Ti₆Ga₂C (111) (No. 225), 18.7 Å slab
functional: AM05
E_vac − E_F: 3.79 eV

TaW₄Ir₅ (110) (No. 123), 7.8 Å slab
functional: v2-sregTM
E_vac − E_F: 4.85 eV

Y₄RuCu₃ (110) (No. 123), 12.0 Å slab
functional: PBEsol
E_vac − E_F: 3.41 eV

Sc₄Cu₂ZnAl (112̄0) (No. 166), 7.0 Å slab
functional: r²SCAN
E_vac − E_F: 3.89 eV

Ni₅Cu (112̄0) (No. 187), 6.1 Å slab
functional: PBEsol
E_vac − E_F: 4.66 eV

LaHf₂Ir₂ (100) (No. 139), 4.5 Å slab
functional: LDA
E_vac − E_F: 3.75 eV

KTl, (11-20) film, about 11 Å thick, with Ga for the outermost Tl
functional: r²SCAN
E_vac − E_F: 2.43 eV

HfPdAs (101̄0) (No. 189), 17.2 Å slab
functional: PBEsol
E_vac − E_F: 3.81 eV

ErFe₂Si₂ (100) (No. 139), 5.8 Å slab
functional: PBEsol
E_vac − E_F: 4.03 eV

BaSi₂ (001) (No. 212), 8.3 Å slab
functional: HSE06
E_vac − E_F: 3.13 eV

AgCuNiSn (010) (No. 11), 8.6 Å slab
functional: vdW-DF2
E_vac − E_F: 4.83 eV

WPtNi (I4mm), (100) surface, 4.1 Å film
functional: vdW-DF-cx
E_vac − E_F: 4.52 eV

V₅Mo₄Rh (101) (No. 123), 8.9 Å slab
functional: r2SCAN+SOC
E_vac − E_F: 3.65 eV

Sc₄C₂F₃, N_C defect in a sheet, substitution level 1/8
functional: HSE06
E_vac − E_F: 3.45 eV

Mn₂AlSi (110) (No. 123), 8.1 Å slab
functional: HISS
remark: doubtful
E_vac − E_F: 4.52 eV

YNi₂Sb₂, (100)-oriented slab, ~9 Å thick, indexed on the ordered crystal's axes, outermost Ni replaced by Fe
functional: HSEsol
remark: doubtful
E_vac − E_F: 4.32 eV